DFT results

[r2SCAN] MgPdCuAg [F-43m]: NN Mg–Ag separation = 2.69 angstrom, NN Mg–Pd separation = 2.69 angstrom, NN Pd–Cu separation = 2.69 angstrom
[r2SCAN+rVV10] C₂₂H₃₂CuF₂N₄O₆ [P1̄, no. 2]: NN H–O separation = 1.00 angstrom, NN N–H separation = 1.02 angstrom, NN H–C separation = 1.08 angstrom, NN C–O separation = 1.26 angstrom, NN C–F separation = 1.35 angstrom, C–C nearest-neighbor distance = 1.38 angstrom